Calculations on AgF6Pd2 [P42/mnm] with r2SCAN yield a mean electron effective mass of 1.60 electron masses.